First-principles data

At the r²SCAN+D3(BJ)+SOC level, IrRh4Al5 in P4/mmm shows a density of states within about 0.2 eV of the Fermi level of 0.223 states/eV per atom.
According to PBEsol, a (110)-oriented surface of CoPt3 in #123 (3.8 Å thick) has a surface energy of 2.4 J/m².
At the WC level, BaTi4S8 in #166 shows a density of states within about 0.4 eV of the Fermi level of 0.536 states/eV per atom.
According to r²SCAN, the (010) surface of BaAuSbTe3 in P21/m (8.9 Å film) has a calculated band gap of 0.9 eV.